| crystal | space group | case | functional | remark | maximum host-atom displacement Δr_max [Å] |
|---|---|---|---|---|---|
| Al9Ag2Ca3 | C2/m, No. 12 | neutral N_i, simulation box of 28 atoms | r2SCAN meta-GGA | - | 0.408 |
| Zn2MgO3 | I-4m2, No. 119 | neutral H_i, simulation box of 30 atoms | r2SCAN meta-GGA | - | 0.624 |
| HfBi2SrO6 | R3, No. 146 | neutral Li_i, simulation box of 30 atoms | r2SCAN meta-GGA | - | 0.933 |
| Ni4CaSb2 | P4_2/mnm, No. 136 | neutral H_i, simulation box of 28 atoms | r2SCAN meta-GGA | - | 0.097 |
| Tl2FrF7 | Cmmm, No. 65 | neutral H_i, simulation box of 30 atoms | r2SCAN meta-GGA | - | 0.330 |
| Si6C5Ge | P-4m2, No. 115 | neutral V_C (site 2 of 3), simulation box of 48 atoms | GGA-PBEsol | - | 1.523 |
| Ga2InPAs2 | P3m1, No. 156 | neutral Ga_i, simulation box of 36 atoms | r2SCAN meta-GGA | - | 0.144 |
| CuCrS2 (copper chromium disulfide) | R3m, No. 160 | neutral Cr_i, simulation box of 28 atoms | GGA-PBEsol | - | 0.531 |
| AuAsTe | Pnma, No. 62 | neutral As_i, simulation box of 24 atoms | r2SCAN meta-GGA | - | 1.075 |
| Al2SnO4 | Ama2, No. 40 | neutral Cu_i, simulation box of 42 atoms | HSE06 hybrid DFT | - | 0.109 |
| Ca6MgGa | I4/mmm | neutral Ca interstitial, 32-atom cell | r2SCAN meta-GGA | doubtful: a label or description may not fit the structure that was computed | 2.931 |
| MoAs | P3m1 | neutral As interstitial, 36-atom cell | r2SCAN meta-GGA | - | 0.354 |
| Mo3NbTa4 | Pmmm, No. 47 | neutral He_i, simulation box of 32 atoms | r2SCAN meta-GGA | - | 0.150 |
| CaYPd6 | P-6m2 | neutral Y interstitial, 24-atom cell | r2SCAN meta-GGA | - | 2.603 |
| ThCaI6 | R-3, No. 148 | neutral Ca_i, simulation box of 32 atoms | r2SCAN meta-GGA | - | 3.248 |
| GaY6As2Se3 | C2/m, No. 12 | neutral C_i, simulation box of 36 atoms | r2SCAN meta-GGA | - | 0.277 |